When TaNi (P4/mmm) is calculated with r2SCAN, the electronic DOS in a window of about ±0.2 eV centered on the Fermi energy is 0.917 states/eV per atom, the average electron speed at the Fermi level is 4.728 10⁵ m/s, the ħω_p (directional average) is 6.739 eV, the ab-plane unscreened plasma frequency is 6.861 eV, the bare c-axis plasma frequency ω<sub>p</sub>,c is 6.490 eV and the bulk resistivity × MFP, directional mean is 5.724 10⁻¹⁶ Ω m².
We ran rSCAN on Zr2Al (I4/mcm) (+4.5% uniaxial strain along [100], other dimensions held) and found that its electronic DOS in a window of about ±0.2 eV centered on the Fermi energy is 1.146 states/eV per atom.
We ran LDA on SnPbGe<sub>2</sub>Te<sub>6</sub> (P312) ((0001) biaxial strain, ε = +1%) and found that its electronic DOS in a window of about ±0.2 eV centered on the Fermi energy is 0.392 states/eV per atom, its ΔE vs. the undeformed cell is 1.285 meV per atom and its average in-plane stress (tensile positive) is 0.628 GPa.
When La3YO (Pm-3m) (on the lattice of La3InO) is calculated with mBEEF (remark: doubtful), the electronic DOS in a window of about ±0.2 eV centered on the Fermi energy is 0.752 states/eV per atom.
We ran PBEsol on LaNiAgGa (R3m) and found that its electronic DOS in a window of about ±0.2 eV centered on the Fermi energy is 0.713 states/eV per atom, its average electron speed at the Fermi level is 3.740 10⁵ m/s, its Hill-averaged shear modulus G<sub>H</sub> is 27.23 GPa, its VRH Young's modulus is 73.76 GPa, its elastic tensor component C<sub>11</sub> is 133.4 GPa and its elastic tensor component C<sub>12</sub> is 78.25 GPa.
We ran AM05 on HfTi<sub>2</sub>In<sub>3</sub> (P-3m1) and found that its electronic DOS in a window of about ±0.2 eV centered on the Fermi energy is 0.931 states/eV per atom.
When TaTiSi<sub>4</sub> (C2/m) (in the unit cell of ZrTiSi<sub>4</sub>) is calculated with HSE06, the electronic DOS in a window of about ±0.2 eV centered on the Fermi energy is 0.323 states/eV per atom.
We ran vdW-DF2 on MoIrGeSi (P4mm) and found that its electronic DOS in a window of about ±0.2 eV centered on the Fermi energy is 0.586 states/eV per atom and its average electron speed at the Fermi level is 4.805 10⁵ m/s.
When Ti2CoIn (F-43m) is calculated with WC, the electronic DOS in a window of about ±0.2 eV centered on the Fermi energy is 0.850 states/eV per atom, the average electron speed at the Fermi level is 1.435 10⁵ m/s, the spin polarization near the Fermi level is 98.31 % and the maximum spin magnetic moment on a single atom is 1.074 μ_B.
When ZrInGa2 (I-4m2, tetragonal) is calculated with MS1, the electronic DOS in a window of about ±0.2 eV centered on the Fermi energy is 0.270 states/eV per atom and the average electron speed at the Fermi level is 7.878 10⁵ m/s.
When Li2BaBiP (I4mm) is calculated with revTPSS, the electronic DOS in a window of about ±0.2 eV centered on the Fermi energy is 0.152 states/eV per atom.
We ran mBEEF on Mg2Rh (C2/c) and found that its electronic DOS in a window of about ±0.2 eV centered on the Fermi energy is 0.434 states/eV per atom.